bare Si(100), with buckled dimers (p(2×2)), one impact of a neutral 25 eV N atom, incident along the normal, on a line that passes 1.79 Å from Si at the top and 0.84 Å from Si 1.4 Å below the top, slab at 0 K by r²SCAN (remark: not checked against measurements; not converged with the k-mesh; one trajectory, not a mean) => lasting energy change (of the relaxed slab holding the N and whatever left it, at rest, over the untouched slab and the free projectile) 1.50 eV
Mg in place of one Ti atom 3.8 Å below the Si/Ti-terminated Ti5Si3(0001) surface by r2SCAN+rVV10 on rescaled rev-vdW-DF2 geometries (remark: the same calculation in rev-vdW-DF2 missed its lab check on pure metals; the slab may have a lower magnetic state) => substitution energy (Mg taken from solid Mg, Ti returned to solid Ti) 1.69 eV
ordered Mg0.125Zn0.875Se (#216), point defect Sb_{Mg}, chemically ordered alloy by DD-RSH-CAM => distance from the Sb atom to its nearest neighbour, Se (charge +3) 2.51 Å, displacement of the Sb atom from the lattice site (charge +3) 0.02 Å, distance from the Sb atom to its nearest neighbour, Se (charge +2) 2.61 Å, displacement of the Sb atom from the lattice site (charge +2) 0.00 Å, distance from the Sb atom to its nearest neighbour, Se (charge +1) 2.67 Å, displacement of the Sb atom from the lattice site (charge +1) 0.13 Å
Ru(0001) (clean), band of the rock of CH3 bonded to three Ru (the higher in wavenumber of 2 such; one mode per cell) at the reacting site after the step OMe* → O* + CH3* (earlier: OMe is adsorbed alone), simulation cell of 1.0 nm² by rev-vdW-DF2 (remark: such values missed their lab check in r2SCAN+rVV10; the product may have lower forms) => harmonic wavenumber 464 cm-1
BN (F-43m), Cu-on-B substitution, charge +1, spin 3/2, about Td symmetry, nucleus: N with 3 B at 1.54 Å and 1 Cu at 1.80 Å, 1.8 Å from the atom with the most spin, mean of 4 alike by HSE => isotropic ¹⁴N hyperfine coupling a 6.30 MHz, axial ¹⁴N hyperfine coupling b (A∥ = a + 2b) 6.75 MHz, quadrupole coupling eQVzz/h of ¹⁴N 1.39 MHz, field-gradient asymmetry η 0.00, net spin on the atom (in its Voronoi cell) 0.380 electrons, net s spin on the atom (in its PAW sphere) 0.012 electrons
amorphous gallium zinc oxide with an atomic Ga:Zn ratio of 1:5, Ga atom (bonded to 5 O; 3.64 Å from the defect) at interstitial H (charge -1; as H on metal; nearest metals Zn at 1.8 Å, Zn at 1.8 Å, Zn at 2.6 Å, Zn at 2.8 Å and Zn at 2.8 Å) by HSE06 on r2SCAN geometries (remark: such values missed their lab check; a learned potential made the glass; usually not the lowest form at this charge) => quadrupole coupling C_Q of ⁷¹Ga 10.2 MHz
gas-phase ligand-exchange reaction HfF4 + SnCl4 → HfClF3 + SnCl3F by ωB97X-D3(BJ) => Hf-Cl distance (new bond in the first product) 2.34 Å, Hf-Cl Mayer bond order (new bond in the first product) 1.08, Hirshfeld charge on the Hf in the first product 0.96 e, Sn-F distance (new bond in the second product) 1.89 Å, Sn-F Mayer bond order (new bond in the second product) 0.87, Hirshfeld charge on the Sn in the second product 0.65 e
atomic I adsorbed on Si-terminated CoSi2(111) precovered with 1.8 PF3 per nm², 1.12 nm² cell by rev-vdW-DF2 => shortest bond from adsorbate I to surface Co 2.67 Å, shortest bond from adsorbate I to surface Si 2.71 Å
(0001)-oriented β-Si3N4 covered by NH2 and NH species at respective areal densities of 6.0 and 6.0 per nm², etch step (*N)2(*NH)SiBr + HF(g) → (*N)2(*NH)SiF + HBr(g) (HF replacing Br), in-plane cell area of 1.50 nm² by RPBE//r2SCAN+rVV10 (remark: r2SCAN+rVV10 missed its lab check on barriers) => activation barrier (from the adsorbed state) 1.34 eV
amorphous HfOF2, reaction Hf* + 4 F* + 2 NH3(g) → Hf vacancy + HfF4(NH3)2(g) at a top Hf atom (originally bonded to 6 F), 1.39 nm² cell by r2SCAN+rVV10 (remark: not checked against measurements; one site of one small amorphous model) => overall reaction energy per atom removed 0.91 eV
amorphous In-Ga-Zn oxide (In:Ga:Zn = 2:1:3), 14 O atoms (those within 4 Å of the defect) at an O vacancy holding one H (charge -1; as H on metal; the missing O was bonded to 2 In and 2 Zn; nearest metals In at 1.4 Å, In at 2.3 Å, Zn at 2.4 Å, Zn at 3.1 Å and Zn at 3.1 Å) by r²SCAN (remark: not checked against measurements; a learned potential made the glass; it may ionize in a larger cell; metals trap two of the electrons, and in HSE06 such forms are almost never as stable as charge +1; without the cell's charged background, about 0.2 eV higher per unit of positive charge) => mean initial-state O 1s binding-energy shift (relative to the same atoms without the defect) -0.15 eV
Ge(100)-(2×1), with one H on each dimer atom, C atom (in C2H5Zn; bonded to 3 H and C) of the adsorbed product of the step Ge-H* + ZnEt2 → Ge-ZnEt* + C2H6, coverage 0.78 per nm² by PBEsol ΔSCF on r2SCAN+rVV10 geometries (remark: its lab check passed, but had no case like this; the product may have lower forms) => core-level C 1s binding energy (from the vacuum level of the adsorbate-free surface, calibrated to one measured line) 289.25 eV
the reaction Rh(CH2CHCHCH2)(Cp)* + O* → Rh(CH2CHCHCH2)* + cyclo[CH(O)CHCHCHCH]* on Rh(111) by harmonic transition-state theory on rev-vdW-DF2 (remark: this method missed its lab check on barriers; an adsorbate's ring lies on the surface, and has nearly left its metal; a lower path, on which other bonds change too, may exist; only an estimate, as no saddle converged) => log10 of the forward rate constant in s⁻¹ (200 °C, per site at unit coverages) -3.4, log10 of the forward rate constant in s⁻¹ (300 °C, per site at unit coverages) -0.6, log10 of the forward rate constant in s⁻¹ (400 °C, per site at unit coverages) 1.3
fluorinated anatase TiO2(001) carrying 4.7 atop F per square nanometre, after uptake of 6.2 HF per square nanometre, cell area 1.28 nm² by HSE06//r2SCAN+rVV10 (remark: a rebuilt layer, which a real surface needn't reach) => highest occupied level of the slab's upper half (relative to vacuum) -8.98 eV, lowest unoccupied level of the slab's upper half (relative to vacuum) -5.29 eV
amorphous indium gallium zinc oxide with an atomic ratio of In:Ga:Zn = 3:1:1, O atom (neighbours Ga at 1.87 Å (which has 4 O), In at 2.18 Å (5 O), In at 2.26 Å (3 O), In at 2.34 Å (6 O); 2.45 Å from the defect) at an O vacancy (charge 0; the missing O was bonded to 2 In and 1 Ga; nearest metals In at 1.4 Å, Ga at 1.8 Å, In at 2.9 Å, In at 3.3 Å and Zn at 3.5 Å), broadening width 1 eV, energies corrected to reproduce the experimental peak in ZnO by r2SCAN with a full core hole (remark: such values missed their lab check; a learned potential made the glass; includes a lasting rearrangement of the glass) => onset of the O K-edge absorption (where the cross-section reaches 0.25 Mb) 531.59 eV, centroid of the O K-edge absorption (over 528 to 548 eV) 538.64 eV, peak energy of the O K-edge absorption (1st of 5 peaks) 533.7 eV, peak energy of the O K-edge absorption (2nd of 5 peaks) 536.9 eV, peak energy of the O K-edge absorption (3rd of 5 peaks) 539.0 eV, peak energy of the O K-edge absorption (4th of 5 peaks) 542.7 eV
amorphous indium gallium oxide with an atomic In:Ga ratio of 1:1, O atom (bonded to 2 In and 1 Ga; 2.87 Å from the defect) at an O vacancy holding two H (charge +2; as one H on metal and a hydroxyl; the missing O was bonded to 3 Ga; nearest metals Ga at 1.9 Å, Ga at 2.0 Å, Ga at 2.4 Å, In at 3.3 Å and Ga at 3.3 Å) by HSE06 on r2SCAN geometries (remark: such values missed their lab check; a learned potential made the glass) => quadrupole coupling C_Q of ¹⁷O 6.48 MHz